Task: estimate the DFT (r2SCAN) result for H interstitial in low-density amorphous InGaZnO4 (5.53 g/cm³) (charge -1, hydroxyl O bonded to Ga at 2.09 Å and In at 2.32 and 2.49 Å, next O at 1.74 Å from H) (remark: a learned potential made the glass; this method's wavenumbers just missed their lab check).
Answer: harmonic O-H stretch wavenumber 3349 cm-1, O-H bond length 0.982 Å and Bader charge of H 0.61 e

Task: estimate the transition-state theory on HSE06-D3(BJ)//r²SCAN+rVV10 result for the reaction O-H* + HfCp(NMe2)3 → O-Hf(C5H5)(NMe2)2* + HNMe2 (HfCp(NMe2)3 = (cyclopentadienyl)tris(dimethylamido)hafnium) at a full inhibitor layer of butyl(dimethylamino)dimethylsilane (bound by SiMe2(nBu)(NMe2) + H* → SiC6H15* + C2H7N; 2.5 per nm²) on amorphous HfO2 surface with an OH density of 6.7 nm⁻² (supercell area 1.19 nm², p_gas = 10 Pa) (remark: not checked against measurements; from a constrained structure, not a true saddle; one patch of a glass that a learned potential made; the final products' energy is unknown; with estimated vibrations).
Answer: log10 of the net rate per site in s⁻¹, ignoring competing reactions (150 °C) -76.1, log10 of the net rate per site in s⁻¹, ignoring competing reactions (250 °C) -62.9 and log10 of the net rate per site in s⁻¹, ignoring competing reactions (350 °C) -54.0

Q: What does G0W0 from r²SCAN + r²SCAN relaxation energies give for interstitial Si (Si_i) in cubic Y2O3 (remark: a lower state may be missing; a charge may not be stable; the host's gap may be too narrow; a doubtful quasiparticle; not converged with the cell's size; not checked against measurements)?
A: The transition level above valence band (0/-1) is 5.29 eV.

Task: estimate the PBEsol ΔSCF on r²SCAN+rVV10 geometries result for a C atom (in C4H10O3P; bonded to 2 H and 2 C; C-C 1.52 Å) of reacted BuPO3H2 (split into C4H10O3P (on Si) and H (on O)) on dehydrated amorphous SiO2 surface exposing strained silicon atoms and bearing 1.4 free OH groups per square nanometer (θ = 0.69 nm⁻²) (remark: its lab check passed, but had no case like this; one small patch, and a learned potential made the glass; the surface is metastable, as it has a lower form; other products may be lower).
Answer: core-level C 1s binding energy (from the vacuum level of the adsorbate-free surface, calibrated to one measured line) 290.74 eV